Computed values

[rev-vdW-DF2] Cu in place of one Al atom in the top plane of the Al/Ni-terminated NiAl(110) surface: height of Cu above the clean surface's top atoms = -0.12 Å, displacement of Cu from the lattice site = 0.12 Å, distance from Cu to the nearest Ni = 2.52 Å, distance from Cu to the nearest Al = 2.82 Å, Bader charge of Cu = -0.11 e, largest displacement of a host atom = 0.06 Å